Calculated properties

gaseous YH(NMe2)2⁺ (doublet, cation of: bis(dimethylamido)hydridoyttrium) was studied in ωB97X-D3(BJ), where its lowest Hirshfeld spin population on one dimethylamido ligand equals 0.02 and its highest Hirshfeld spin population on one dimethylamido ligand equals 0.95.